DFT (r2SCAN) gives interstitial Be in Ti8GeSi7 in P-1 a binding energy of one added Be atom of -1.90 eV, a volume that one added Be atom takes up of 8.0 Å³ and a change of the cell's net moment with one Be atom added of 0.00 μB. DFT (r2SCAN) gives Li2ZnSnS4 in I-4, #82 a volume of 21.3 Å³ per atom. DFT (r2SCAN) predicts that the (112) surface of beta-SrSi2 in I41/amd has a work function of 3.58 eV. DFT (r2SCAN) predicts that a (100)-oriented surface of Ag2SnSe2S in Cmc21, #36 has an ionization energy of 5.56 eV. RPBE gives the (110) surface of TbMo2Al4 in I4/mmm an adsorption energy of O by RPBE of -1.521 eV. the study of a defect in DD-RSH-CAM (with r2SCAN's lattice and size correction) predicts that the H(i) defect in antifluorite Mg2C has a defect's acceptor level by DD-RSH-CAM, above the valence-band top of 1.47 eV, a defect's deepest level by DD-RSH-CAM, from the nearer band edge of 0.08 eV, an interstitial hydrogen's donor level below the conduction-band bottom, by DD-RSH-CAM of 0.08 eV and a formation energy of interstitial H⁺ at the valence-band top, from H2 gas, by DD-RSH-CAM of -0.12 eV. DFT (r2SCAN) predicts that NaCu3Sb2 in C2/m, #12 has a bulk modulus of 50 GPa. r2SCAN+rVV10 predicts that Ba3Sn2S7 in P21/c, #14 has a formation energy of -1.56 eV per atom. r2SCAN+rVV10 predicts that a (110)-oriented surface of inverse perovskite La3InN has a surface energy of 1.18 J/m². r2SCAN+rVV10 gives NaSn(HPO4)F in Pnma a formation energy of -2.16 eV per atom. DFT (r2SCAN) gives Gd2MgPtO6 in P21/c, #14 a formation energy of -2.73 eV per atom. hybrid DFT (HSE06) gives Sr3Ga2N4 in Pnna a magnetic moment of 0.00 μB per atom. DFT (r2SCAN) gives MnZn8 in I4/mmm, #139 a largest atomic moment of 3.65 μB, a magnetisation of 0.00 T, a size of the spin polarisation at Fermi level of 0.00 % and a lead of parallel spins over the best other order of -16 meV per magnetic atom. r2SCAN+rVV10 predicts that SnS2 in Fd-3m, #227 has a magnetic moment of 0.00 μB per atom. DFT (r2SCAN) predicts that V2As4O15 in P21, #4 has a density of 3.59 g/cm³, an energy above competing phases of 59 meV/atom and a cohesive energy of 4.61 eV/atom. DFT (PBEsol) gives the V(Pr)^× defect in LiPr2Ir2 in Immm, #71 (Pr-rich chemical potentials) a formation energy of 3.25 eV.